| compound | symmetry | case | method | remark | initial-state N 1s core-level binding energy shift relative to the pristine crystal for an atom 1.2 Å from the defect center [eV] | ΔE<sub>B</sub>(N 1s) relative to the perfect crystal (initial state, mean of 2 atoms 2.4 Å from the defect centre) [eV] | initial-state N 1s BE shift vs. pristine bulk (one atom at 2.7 Å from the defect center, lower-valued of 2 distinct environments there) [eV] | initial-state chemical shift of the nitrogen 1s binding energy, referenced to the perfect lattice, for the atom with the higher value of 2 distinct kinds lying 2.7 Å from the centre of the defect [eV] | initial-state N 1s core-level binding energy shift relative to the pristine crystal for an atom 3.2 Å from the defect center [eV] | initial-state N 1s core-level binding energy shift relative to the pristine crystal for an atom 3.6 Å from the defect center [eV] |
|---|---|---|---|---|---|---|---|---|---|---|
| wurtzite gallium nitride | P6<sub>3</sub>mc | Cd<sub>Ga</sub>–Si<sub>Ga</sub> complex, charge 0 | r²SCAN | such values missed their lab check | -0.20 | 0.45 | -0.65 | -0.57 | 0.38 | -0.63 |